DFT-r2SCAN gives the Si-H pair (Si on Mo's site and interstitial H) in Mo (Im-3m) (108-site supercell) (remark: not checked against measurements; only an order of magnitude, with no vibrational entropy) a base-10 logarithm of the mass-action constant for pair formation at 100 °C (dilute solution, concentrations per host atom) of 1.6 and a base-10 logarithm of the mass-action constant for pair formation at 400 °C (dilute solution, concentrations per host atom) of 1.4.

r2SCAN-D4/SMD//B3LYP-D4 predicts that Si-N bond breaking by H2O (aqueous, Si3N4 cluster model SiF3-NHSiF3) (microsolvated by 3 additional waters, in pure water, associative channel) (remark: this method missed its lab check) has a reactant-complex free energy at 25 °C, referenced to the free reactants of 13.0 kJ/mol, a ΔG_TS1 relative to the sum of the isolated reactants (Si–O bond making, T = 25 °C) of 19.2 kJ/mol, a G(first intermediate, adduct) − G(separated reactants) at 25 °C of -20.3 kJ/mol, a Gibbs free energy of the second intermediate (adduct) relative to the separated reactants at 25 °C of -26.2 kJ/mol, a Gibbs free energy of TS3 (2 H transfers) relative to the separated reactants at 25 °C of 3.1 kJ/mol and a Gibbs free energy change for forming the third intermediate (adduct) from the isolated reactants at 25 °C of -13.9 kJ/mol.

DFT-HSE06 gives an Ir atom occupying a Si lattice site in beta-Si3N4 (charge -1, spin 1, about Cs symmetry, nucleus: N with 2 Si at 1.66 Å and 1 Ir at 2.03 Å, 2.03 Å from the atom with the most spin, mean of 2 alike) (remark: the ground state is unsure) a spin-up minus spin-down p occupation in the atom's PAW sphere of 0.073 electrons.

r2SCAN+rVV10 gives the reaction Cu* + Cl* + Hhfac(g) → Cu(hfac)* + HCl(g) at a top Cu atom (originally bonded to 3 Cl) on CuCl(110) facet (periodic surface cell, 1.60 nm² in area) (remark: not checked against measurements; the whole slab distorted, so it may not be the real surface) a ligand uptake energy (negative = exothermic) of 0.42 eV.

optB88-vdW//rev-vdW-DF2 predicts that the reaction Ir(MeCp)* + O* → Ir(cyclo[C(CH2)CHCHCHCH])* + OH* on Ir(100) (remark: this method puts whole depositions too far uphill; an adsorbate's ring lies on the surface, and has nearly left its metal) has a ΔEr (each adsorbed species calculated separately) of -0.42 eV.

PW6B95-D3(BJ)//ωB97X-D3(BJ) predicts that the reactant complex of the gas-phase insertion Al(CH3)2Cl + GeH2 → Al(GeH2CH3)(CH3)Cl (singlet) (remark: not checked against measurements) has a 298 K enthalpy referenced to the isolated reactants of -114.8 kJ/mol.

r2SCAN on HSE06 geometries gives Ti on Ga's site next to interstitial H in beta-Ga2O3 (C2/m) (charge +1, spin 1/2, on the Ga site with 6 O at a mean 2.00 Å, about C1 symmetry, nucleus: Ga with 4 O at 1.83 to 1.86 Å, 3.33 Å from the atom with the most spin) a Voronoi atomic spin population ρ of 0.003 electrons.

HSE06 on r2SCAN geometries gives the 4H polytype of SiC (P6₃mc) with magnesium substituted for 2.78% of its carbon atoms (1.3×10²¹ dopants per cm³) (periodic array of neutral dopants, site beside 4 Si (quasi-cubic), at the undoped r2SCAN lattice, site symmetry 1, no spin-orbit coupling) (remark: not checked against measurements; another form is close in energy, and other methods may prefer it) a dopant-induced shift of the lowest CBM sublevel of -1.278 eV, a lowest-sublevel spectral weight of the split conduction band minimum (CBM) of 13 %, a conduction band edge shift ΔEc on doping (second-lowest split level) of -0.078 eV, a spectral weight (split conduction band edge, 2nd-lowest level) of 15 %, a 3rd-lowest CBM sublevel shift (doped minus undoped) of 0.020 eV and a spectral weight of level 3 (third-lowest in energy) of the split conduction band edge of 41 %.

DFT-r2SCAN gives H in an interstitial position next to a B atom occupying an In lattice site in ZB InP (charge +1, C3v symmetry, local vibrational mode: the highest of 10, mainly a stretch of P-H) an anharmonic fundamental wavenumber without mode coupling of 2198 cm-1, an anharmonic wavenumber of the first overtone of 4250 cm-1, an anharmonic fundamental frequency with H replaced by D of 1607 cm-1, a hydrogen-to-deuterium ratio of anharmonic vibrational wavenumbers of 1.368 and a relative anharmonic shift from the harmonic wavenumber of -5.9 %.

r2SCAN+rVV10 on rescaled r2SCAN geometries predicts that C hopping between interstitial positions in titanium boride (TiB2) (P6/mmm) (remark: not checked against measurements; one hop wasn't confirmed by a DFT saddle, so a barrier may be higher; reaching this path from the most stable site may cost more) has a migration barrier for 3D diffusion without ZPE correction of 0.69 eV and a ZPE-corrected 3D migration barrier (ZPE from r2SCAN) of 0.63 eV.

DFT-r2SCAN gives an O atom (bonded to 1 Ga and 2 Zn; 3.90 Å from the defect) at interstitial H (charge -1; as a hydroxyl; nearest metals Zn at 2.4 Å, Zn at 2.5 Å, Zn at 2.5 Å, Ga at 2.5 Å and Zn at 2.9 Å) in amorphous oxide with a metal composition of In:Ga:Zn = 1:1:2 (remark: such values missed their lab check; a learned potential made the glass; it may ionize in a larger cell; metals trap two of the electrons, and in HSE06 such forms are almost never as stable as charge +1) a ¹⁷O quadrupole coupling C_Q (eQV_zz/h) of 4.20 MHz and a ηQ of 0.15.

B3LYP-D4/C-PCM with no outer waters predicts that the triply charged cation [Rh(C2H3N3)(H2O)5]³⁺ in water (octahedral, singlet, ligand bound by 1 ring N, protonated at ring N; ligand, in any protonation state: 1,2,4-triazole) has an O–H bond length of the H with the most positive partial charge of 0.976 angstrom, a zero-point energy correction of 507.0 kJ/mol and a CN of Rh of 6.